DFT results

[ωB97X-D3(BJ)] gas-phase reaction MoO2BrI + HI → MoO2I2 + HBr: length of the newly formed Mo–I bond in the first product = 2.57 Å, Mayer bond index for the Mo-I bond formed in the first product = 1.12, Mo Hirshfeld charge (first product) = 0.75 e, length of the newly formed H–Br bond in the second product = 1.42 Å, Mayer bond order (MBO) of the newly formed H–Br bond in the second product = 0.99
[ωB97X-D3(BJ)] the gas-phase ligand exchange MoBr4 + AlI3 → MoBr3I + AlBrI2: length of the newly formed Mo–I bond in the first product = 2.54 Å, Mayer bond index for the Mo-I bond formed in the first product = 1.28, Mo Hirshfeld charge (first product) = 0.45 e, length of the newly formed Al–Br bond in the second product = 2.23 Å, Mayer bond order (MBO) of the newly formed Al–Br bond in the second product = 1.26, Al Hirshfeld charge (product 2) = 0.38 e
[ωB97X-D3(BJ)] gas-phase protolysis Mo(N(CH3)2)4 + HI → Mo(N(CH3)2)3I + HN(CH3)2: length of the newly formed Mo–I bond in the first product = 2.64 Å, Mayer bond index for the Mo-I bond formed in the first product = 1.00, Mo Hirshfeld charge (first product) = 0.56 e, length of the newly formed H–N bond in the second product = 1.01 Å, Mayer bond order (MBO) of the newly formed H–N bond in the second product = 0.98
[ωB97X-D3(BJ)] transition state for gas-phase ligand exchange between MoI4 and SiCl4 to give MoClI3 and SiCl3I, on the S = 1 surface: length of the Mo-I bond being cleaved = 2.62 Å, Mayer bond order for the Mo-I bond being cleaved = 0.89, length of the Si-Cl bond being cleaved = 2.28 Å, Mayer bond order for the Si-Cl bond being cleaved = 0.74, incipient Mo–Cl bond distance = 2.51 Å, Mayer bond index for the forming Mo-Cl bond = 0.56
[ωB97X-D3(BJ)] MoI4···SiH2Cl2 precursor complex on the gas-phase silylation pathway to Mo(SiHCl2)I3 + HI, triplet state: Mo–I separation for the bond that undergoes scission in the reaction = 2.53 Å, Mayer bond order for the molybdenum–iodine bond that undergoes cleavage in the reaction = 1.25, H–Si separation for the bond that undergoes scission in the reaction = 1.47 Å, Mayer bond order for the hydrogen–silicon bond that undergoes cleavage in the reaction = 0.94, molybdenum–silicon distance for the bond that the reaction forms = 4.62 Å, Mayer bond order of the Mo–Si bond formed in the reaction = 0.00
[ωB97X-D3(BJ)] the gas-phase protolysis MoO2I2 + CH3CH(CH3)OH → MoO2(CH3CH(CH3)O)I + HI: d(Mo-I) for the reacting bond of reactant 1 = 2.57 Å, MBO of the reacting Mo–I bond in reactant 1 = 1.12, Mo partial charge in the first reactant (Hirshfeld scheme) = 0.75 e, R_H–O (reacting bond in reactant 2) = 0.96 Å, Mayer's bond order for the reacting hydrogen-oxygen bond in the second-listed reactant = 0.98